Computed values

formula	space group	case	method	remark	result	experiment
AlAs4In5N2	P3m1	neutral point defect H_{i}, 36-site supercell, all Δμ = 0 relative to the elemental phases	r²SCAN+rVV10	doubtful: it includes the strain energy of another functional's geometry	E_form -0.62 eV	-
ordered InAs0.2Sb0.8	R-3m	-	rev-vdW-DF2	-	electronic density of states near the Fermi level (within about 0.2 eV) 0.595 states/eV per atom	-
AlLa3O	Pm-3m	-	r²SCAN+D3(BJ)	-	electronic density of states near the Fermi level (within about 0.4 eV) 0.632 states/eV per atom	-
tetragonal HfO3Sr	-	point defect Cd_{Hf}, sublattice concentration 1/6	mTASK	-	calculated widest gap in the density of states around EF 4.998 eV; calculated energy separation between the highest filled and lowest empty states 0.000 eV	undoped HfO3Sr (cubic perovskite, Pm-3m): band gap = 6.1 eV
AgCs2F5	P4/mmm	neutral point defect V_{Ag}, supercell size: 32 atoms	vdW-DF2	doubtful: the moment doesn't fit the electron count, so bands are partly filled on this k-mesh	total spin moment per cell 2.333 Bohr magnetons; largest local spin magnetic moment μ_spin 0.369 Bohr magnetons	-
CaO2Zn	Pnma	-	rigid-ion Morse (force field)	-	G_Hill 65.52 GPa; aggregate Young's modulus Y (VRH) 167.1 GPa; Poisson's ratio from the Hill-averaged bulk and shear moduli 0.275; polycrystalline longitudinal elastic wave velocity vl 6.554 km/s; transverse sound velocity vt of the polycrystalline aggregate 3.650 km/s; θD^el 534.5 K	-
Ag6Mg8Sn	-	slab cut parallel to the (10-11) plane, approximately 13 Å thick, indexed in the ordered unit cell, with Pd on the outermost Ag sites	DFT (PBEsol)	-	electronic density of states near the Fermi level (within about 0.2 eV) 0.404 states/eV per atom	-
ZrPtGe	Pnma	(010) surface, 5.9 Å film	r2SCAN meta-GGA	-	electron work function 4.39 eV	-
NiO4W(110) surface	P2/c	film thickness 10.6 Å	DFT (PBEsol)	not the ground state	magnetic moment 0.33 μ_B/atom	-
Cl4F2Rb2V(110) surface	C2/m	film thickness 22.4 Å	r²SCAN+D3(BJ)-ATM	-	magnetic moment 0.11 μ_B/atom	-
BF5Zn	C2/c	point defect Ga_{Zn}, sublattice concentration 1/4	RS-DDH	-	calculated widest gap in the density of states around EF 5.097 eV; calculated energy separation between the highest filled and lowest empty states 4.817 eV; total spin moment per cell 1 Bohr magnetons; largest local spin magnetic moment μ_spin 0.313 Bohr magnetons	-
Ag3GePd12	P4/mmm	neutral point defect Ge_{Ag} (site 2 of 2), 32-site supercell, all Δμ = 0 relative to the elemental phases	DFT (PBEsol)	-	E_form -1.92 eV	-
YScCu2	P4/mmm	-	r²SCAN-L	-	electronic density of states near the Fermi level (within about 0.2 eV) 0.626 states/eV per atom; avg. Fermi velocity vF 4.507 10⁵ m/s	-
Ni3P(001) surface	Cmcm	film thickness 6.6 Å	DFT (PBEsol)	-	surface energy γ 2.25 J/m^2	-
Al3FeLa3Si2	P31m	-	r2SCAN meta-GGA	-	a 7.146 angstrom; unit cell dimension c 4.406 angstrom	-
AsCa2Cu2Sb	P-6m2	neutral point defect V_{Cu} (next to 3 Sb), supercell size: 24 atoms	DFT (PBEsol)	doubtful: the average over energy may be far from the value at the Fermi level itself, and can even change the other way	electronic density of states near the Fermi level (within about 0.4 eV) 0.138 states/eV per atom	-
BiSiTe3	-	point defect Sn_{Bi} in a sheet, dopant: Sn, 16.7%	HSE06 hybrid DFT	-	calculated widest gap in the density of states around EF 0.969 eV; total spin moment per cell 1 Bohr magnetons; largest local spin magnetic moment μ_spin 0.178 Bohr magnetons	-
La2Ni2Ga	Cmmm	(100) surface, 5.9 Å film	DFT (PBEsol)	-	surface energy γ 1.28 J/m^2	-
Ni9Ti2Zn	P4/mmm	neutral point defect V_{Zn}, 48-site supercell, all Δμ = 0 relative to the elemental phases	MACE-MPA-0 (machine-learned potential)	-	E_form 2.17 eV	-
AsGa2N(11-20) surface	R3m	film thickness 5.4 Å	r2SCAN meta-GGA	-	average nearest-neighbor distance 2.040 angstrom; geometric slab thickness excluding atomic radii 4.535 angstrom; min. internuclear distance 1.869 angstrom	-
CN2Nb3	R32	point defect Sb_{Nb} (site 1 of 2), sublattice concentration 1/24	r²SCAN+SOC	doubtful: it includes the strain energy of another functional's geometry	substitution energy 6.58 eV	-
In4S2Se3Te	-	neutral point defect V_{Se} (site 2 of 3) in a sheet, supercell size: 20 atoms	PBEsol+D3	doubtful	electron affinity χ 5.33 eV	-
AuNiSb(110) surface	F-43m	film thickness 8.5 Å	DFT (PBEsol)	-	surface energy γ 1.03 J/m^2	-
Al3Cr2(110) surface	P4132	film thickness 9.1 Å	r²SCAN+rVV10	-	calculated energy band gap 0.00 eV	-